Simulation summary

1. amorphous InGaZnO4 quenched at 270 K/ps, O atom (bonded to 2 In and 2 Zn; 3.37 Å from the defect) at an O vacancy (charge +2; the missing O was bonded to 1 In, 1 Ga and 2 Zn; nearest metals Zn at 1.6 Å, In at 2.3 Å, Zn at 2.3 Å, Ga at 2.7 Å and In at 3.4 Å): r2SCAN meta-GGA (remark: not checked against measurements; a learned potential made the glass; without the cell's charged background, about 0.2 eV higher per unit of positive charge; with the core hole its sign may differ) initial-state O 1s binding-energy shift (relative to its element's mean in the defect-free film) -0.03 eV, initial-state O 1s binding-energy shift (relative to the same atom without the defect) 0.25 eV